First-principles data

The reaction [C2H3O2]* + HfCp(NMe2)3 → NMe2* + [C2H3O2]Hf(C5H5)(NMe2)2 (HfCp(NMe2)3 = (cyclopentadienyl)tris(dimethylamido)hafnium) at a full inhibitor layer of acetic acid (bound by AcOH + OH* → C2H3O2* + H2O; 3.4 per nm²) on amorphous SiO2 with 4.1 OH per nm² (1.45 nm² cell, gas at 10 Pa) was studied in transition-state theory on r2SCAN+rVV10 (remark: not checked against measurements; an unconfirmed saddle; one patch of a glass that a learned potential made; the slab has a lower form; with estimated vibrations), where its log10 of the pre-exponential factor for the reaction from the adsorbed state in s⁻¹ at 250 °C equals 10.2 and its lg(k/s⁻¹) for the reaction starting from the adsorbed state, 250 °C equals 0.3.
Within transition-state theory on r2SCAN+rVV10, the reaction tBuCOOH → O2CtBu* + H* (by O-H scission; tBuCOOH = pivalic acid) on a-Al₂O₃ slab with 7.2 surface OH per nm² (1.11 nm² supercell, gas pressure 10 Pa) (remark: this method missed its lab check on sticking probabilities; includes a surface proton's move; one patch of a glass that a learned potential made; the slab has a lower form; with estimated vibrations) is found to have a log10 of the pre-exponential factor for the reaction from the adsorbed state in s⁻¹ at 250 °C of 12.8 and a lg(k/s⁻¹) for the reaction starting from the adsorbed state, 250 °C of 9.6.
Within transition-state theory on r2SCAN+rVV10, the reaction Hf(OtBu)4 → Hf(OtBu)3* + OtBu* (Hf(OtBu)4 = tetrakis(tert-butoxo)hafnium) at a full inhibitor layer of butanethiol (bound by BuSH → C4H9S* + ½ H2; 5.7 per nm²) on clean (0001) facet of Ru (1.57 nm² supercell, gas pressure 10 Pa) (remark: not checked against measurements; a surface atom is drawn up, over an unknown barrier; from a constrained structure, not a true saddle; with estimated vibrations) is found to have a log10 of the pre-exponential factor for the reaction from the adsorbed state in s⁻¹ at 250 °C of 11.8 and a lg(k/s⁻¹) for the reaction starting from the adsorbed state, 250 °C of -78.2.
Within transition-state theory on r2SCAN+rVV10, the reaction [C6H6N]* + MoOF4 → F* + [C6H6N]MoOF3* at a full inhibitor layer of aniline (bound by aniline → C6H6N* + ½ H2; 4.5 per nm²) on bare TiN(100) (1.78 nm² cell, gas at 10 Pa) (remark: not checked against measurements; from a constrained structure, not a true saddle; the adsorbed precursor is ionized, so this holds only at about one per cell; the top may be a constrained point on the way into the layer; with estimated vibrations) is found to have a log10 of the pre-exponential factor for the reaction from the adsorbed state in s⁻¹ at 400 °C of 12.2 and a lg(k/s⁻¹) for the reaction starting from the adsorbed state, 400 °C of 1.2.
The reaction Hf(NMe2)4 → Hf(NMe2)3* + NMe2* (Hf(NMe2)4 = tetrakis(dimethylamido)hafnium) at a full inhibitor layer of isopropanol (bound by iPrOH → C3H7O* + ½ H2; 4.0 per nm²), less one molecule per cell, on clean (110) facet of W (1.48 nm² supercell, gas pressure 10 Pa) was studied in transition-state theory on r2SCAN+rVV10 (remark: not checked against measurements; the inhibitors move aside, over an unknown barrier; with estimated vibrations), where its log10 of the pre-exponential factor for the reaction from the adsorbed state in s⁻¹ at 250 °C equals 8.2 and its lg(k/s⁻¹) for the reaction starting from the adsorbed state, 250 °C equals -5.2.
The reaction Mo(NMe2)4 → Mo(NMe2)3* + NMe2* (Mo(NMe2)4 = tetrakis(dimethylamido)molybdenum) at a full inhibitor layer of bis(dimethylamino)dimethylsilane (bound by SiMe2(NMe2)2 → SiC6H17N2* + ½ H2; 2.0 per nm²) on clean (110) facet of Mo (1.54 nm² supercell, gas pressure 10 Pa) was studied in transition-state theory on r2SCAN+rVV10 (remark: not checked against measurements; an unconfirmed saddle; its electronic state is in doubt; the inhibitors move aside, over an unknown barrier; with estimated vibrations), where its log10 of the pre-exponential factor for the reaction from the adsorbed state in s⁻¹ at 250 °C equals 9.4 and its lg(k/s⁻¹) for the reaction starting from the adsorbed state, 250 °C equals -9.0.
Within transition-state theory on r2SCAN+rVV10, the reaction N-H* + Hf(NEtMe)4 → N-Hf(NEtMe)3* + HNEtMe (Hf(NEtMe)4 = tetrakis(ethylmethylamido)hafnium) at a full inhibitor layer of acetylacetone (enol) (bound by Hacac + NH2* → C5H7O2* + NH3; 3.4 per nm²) on a-Si₃N₄ surface bearing 4.3 NH₂ groups and 4.3 NH groups per nm² (1.16 nm² supercell, gas pressure 10 Pa) (remark: not checked against measurements; from a constrained structure, not a true saddle; its edge-sharing tetrahedra may be unusually reactive; one patch of a glass that a learned potential made; the slab has a lower form; with estimated vibrations) is found to have a log10 of the pre-exponential factor for the reaction from the adsorbed state in s⁻¹ at 250 °C of 13.1 and a lg(k/s⁻¹) for the reaction starting from the adsorbed state, 250 °C of -60.5.
The reaction HfCp(NMe2)3 → Hf(C5H5)(NMe2)2* + NMe2* (HfCp(NMe2)3 = (cyclopentadienyl)tris(dimethylamido)hafnium) at a full inhibitor layer of trichloro(propyl)silane (bound by Si(nPr)Cl3 → SiC3H7Cl2* + Cl*; 2.0 per nm²) on clean (111) facet of Cu (1.48 nm² supercell, gas pressure 10 Pa) was studied in transition-state theory on r2SCAN+rVV10 (remark: not checked against measurements; an unconfirmed saddle; the inhibitors move aside, over an unknown barrier; with estimated vibrations), where its log10 of the pre-exponential factor for the reaction from the adsorbed state in s⁻¹ at 250 °C equals 9.8 and its lg(k/s⁻¹) for the reaction starting from the adsorbed state, 250 °C equals -6.2.